Calculated properties

formula & space group & experiment & functional & elastic shear modulus [GPa] & Young's modulus [GPa] \\
\hline
Al$_{2}$Mg$_{2}$Ca$_{3}$Li$_{2}$N$_{6}$ & #14 & - & r²SCAN+rVV10 & 92 & 219 \\
GaTi8N4 & I4/m & - & r2SCAN & 74 & 196 \\
AlB2-type NbB$_{2}$ & #191 & Young's modulus 650 GPa (hexagonal) & r2SCAN & 210 & 510 \\
MoCuO$_{4}$ & #74 & - & r²SCAN+U+rVV10 & 24 & 65 \\
Zn$_{2}$CuLuO$_{4}$ & #164 & - & r2SCAN & 42 & 115 \\
Al$_{3}$CdSb$_{3}$Se & #160 & - & r2SCAN & 26 & 68 \\
Zn4P2BrCl & I-42m & - & r2SCAN & 23 & 61 \\
VAs$_{2}$ & #140 & - & r2SCAN & 72 & 176 \\
Li$_{3}$AsSe$_{4}$ & #121 & - & r²SCAN+rVV10 & 10 & 28 \\
Ba31O30(OH)Br & I4mm & - & r2SCAN & 31 & 80 \\
ordered In$_{0.75}$Ga$_{0.25}$N & #31 & - & r²SCAN+rVV10 & 66 & 174 \\
K1 Mo1 Te2 & P$\bar{1}$ & - & r²SCAN+rVV10 & 30 & 74 \\
Er$_{2}$BaSe$_{4}$ & #62 & - & r²SCAN+rVV10 & 32 & 82 \\
WCo$_{2}$N$_{3}$ & #8 & - & r2SCAN & 49 & 133 \\
HfZr2Pd2 & P4/nmm & - & r2SCAN & 56 & 147 \\
Cs2CuNbOTe3 & P21/c & - & r2SCAN & 6 & 16 \\